PBEsol gives ZnLi$_3$ (Fm$\bar{3}$m) (in the Li$_3$Au lattice) a density of states within about 0.2 eV of the Fermi level of 0.438 states/eV per atom, a mean Fermi velocity of 7.554 10⁵ m/s, a shear modulus (Hill average) of 10.60 GPa, a Young's modulus (Hill average) of 28.57 GPa, an elastic constant C11 of 34.60 GPa and an elastic constant C12 of 29.66 GPa.